Formula & System & Theory & Remark & Harmonic free energy of adsorption at 10 Pa and 200 °C [eV] & Harmonic free energy of adsorption at 10 Pa and 300 °C [eV] & Harmonic free energy of adsorption at 10 Pa and 400 °C [eV] \\
\hline
Ru(acac)2(CO)2 adsorbed on Al-terminated RuAl(100) & acac: acetylacetonate & RPBE//rev-vdW-DF2 & the same calculation in rev-vdW-DF2 missed its lab check on binding energies & -0.62 & -0.28 & 0.06 \\
CH$_{3}$NCCH$_{2}$ on the Al/Cu-terminated η2-CuAl(001) surface, with a the longest and b the shortest cell axis & - & optB88-vdW//rev-vdW-DF2 & the same calculation in rev-vdW-DF2 missed its lab check on binding energies & -1.42 & -1.12 & -0.82 \\
AlH$_{2}$(acac)/Al-terminated NiAl(100) & acac: acetylacetonate & rev-vdW-DF2 & this method missed its lab check on binding energies; a bond is so stretched that an adsorbate may be little more than its pieces & -2.15 & -1.82 & -1.50 \\
Zr(N(CH3)2)4 adsorbed on Al-terminated D023-ZrAl3(110) & - & r²SCAN+rVV10//rev-vdW-DF2 & the same calculation in rev-vdW-DF2 missed its lab check on binding energies & -0.84 & -0.45 & -0.06 \\
CH$_{3}$OH/Ti$_{5}$Si$_{3}$(0001) with mixed Si/Ti termination & - & optB88-vdW//rev-vdW-DF2 & the same calculation in rev-vdW-DF2 missed its lab check on binding energies; the program warned about an electronic state & 0.10 & 0.33 & 0.56 \\